Calculated properties

Our DFT code (r2SCAN) predicts that SnS, doped with 10^19.63 cm⁻³ Na, grown at 450 °C with anion share 1 has a log10 of the holes per cm³ of 19.99, a log10 of the compensating charge per cm³ of 13.1, a log10 of the solubility per cm³ of 20.40 and a supersaturation of -0.221 eV. VASP (PBEsol with hybrid band edges) predicts that MoS2 containing 10^18.35 As atoms/cm³, grown at 1000 °C and anion richness 1 (0 = anion-poor, 1 = anion-rich) has a log10 of the holes per cm³ of 17.15, an acceptor level of 0.196 eV and a supersaturation of 0.922 eV.